{"formula": "β-Si3N4(0001) with NH2 and NH coverages of 6.0 and 6.0 nm⁻²", "case": "band of the rock of SiH3 bonded to N (the lower in wavenumber of 2 such; one mode per cell) at the reacting site after the step N-H* + SiH3(NiPr2) → N-SiH3* + HNiPr2, simulation cell of 1.5 nm²", "xc": "r2SCAN+rVV10", "remark": "not checked against measurements; the product may have lower forms", "IR intensity per cell with the field normal to the surface [km/mol]": 1.6}